Computed values

triclinic Y2MnC4 in P-1, #2
functional: r²SCAN
largest spin moment within a sphere: 2.20 μB

orthorhombic AgMnPdO4 in Imma, #74
functional: r2SCAN+U
distance to the next valence band of its spin: 0.20 eV

monoclinic Sc2Mn3Si4 in P21/c, #14
functional: r²SCAN
net moment: 0.00 μB per atom

orthorhombic IrZn2 in Pnma, #62
functional: r²SCAN
plasma frequency: 4.64 eV
rms Fermi velocity: 6.14 ×10⁵ m/s
resistivity times mean free path: 14.5 ×10⁻¹⁶ Ω m²
lowest plasma frequency: 3.51 eV
highest plasma frequency: 5.84 eV
resistivity times mean free path along best axis: 10.0 ×10⁻¹⁶ Ω m²

orthorhombic Ge2S3 in Pnma, #62
functional: r2SCAN+rVV10
hole mass (along a): 0.41 m_e
hole mass (along c): 1.0 m_e
hole mass (along b): 1.2 m_e

trigonal K3CeTa2O9 in P-3m1, #164
functional: r²SCAN
site moments (Ce): -0.04 μB

NiPdPt in Cmcm
functional: r²SCAN
site moments (Ni): 1.10 μB
site moments (Pd): 0.28 μB
site moments (Pt): 0.38 μB

orthorhombic CaIn2SnBi2 in Pmc21, #26
functional: r2SCAN+rVV10
unscreened plasma energy of free electrons: 3.39 eV
least unscreened plasma energy over polarisations: 2.59 eV
lowest plasmon: 11.37 eV
plasmonic quality −ε1/ε2 at 633 nm: 0.37
sunlight absorbed by an opaque piece: 32 %
daylight through a 10 nm film: 16 %

tetragonal YBiS in P4/nmm, #129
functional: r2SCAN+rVV10
electrons per atom (filled shells, Y 4d): 1.8
electrons per atom (filled shells, Bi 6s): 1.8
band centre from the Fermi level (filled shells, Bi 6s): -10.73 eV
electrons per atom (filled shells, Bi 6p): 3.4
band centre from the Fermi level (filled shells, Bi 6p): -2.31 eV
electrons per atom (filled shells, S 3p): 4.7

orthorhombic BaZr2F11 in Ibam, #72
functional: r²SCAN
states at the Fermi level: 0.75 per eV per atom

orthorhombic Ba3NiSn4 in Pmmn, #59
functional: r²SCAN
electrons per atom (filled shells, Ba 5p): 6.0
band centre from the Fermi level (filled shells, Ba 5p): -14.35 eV
electrons per atom (filled shells, Ni 3d): 9.0
band centre from the Fermi level (filled shells, Ni 3d): -1.49 eV
electrons per atom (filled shells, Sn 5s): 1.6
band centre from the Fermi level (filled shells, Sn 5s): -7.14 eV

tetragonal Y4In2O in I4/mmm, #139
functional: r²SCAN
volume: 25.2 Å³ per atom

monoclinic PtAu(SO4)2 in C2/m, #12
functional: r²SCAN
sizes of spin moments (with spin-orbit coupling, Pt): 0.51 μB

triclinic C7H7ClN2 in P-1, #2
functional: r2SCAN+rVV10 shifted to the HSE06 gap
onset of direct absorption at 1 per μm: 4.63 eV
calculated onset above band gap: 0.16 eV
onset of direct absorption at 10 per μm: 4.64 eV
direct absorption at 589 nm: 0.00 per μm
efficiency of an ideal solar cell 0.5 μm thick by direct absorption: 0.0 %

rhombohedral Ba6IrPt2Au in R3, #146
functional: r²SCAN
elastic constant (C11): 39.7 GPa
elastic constant (C12): 21.7 GPa
elastic constant (C13): 20.8 GPa
elastic constant (C33): 40.5 GPa
elastic constant (C44): 12.7 GPa
elastic constant (C14): -1.0 GPa

C12H16NiO2S8 in P-1
functional: r2SCAN+rVV10 shifted to the HSE06 gap
calculated onset above band gap: 0.00 eV
onset of direct absorption at 10 per μm: 1.02 eV
direct absorption at 589 nm: 3.7 per μm
efficiency of an ideal solar cell 0.5 μm thick by direct absorption: 29.6 %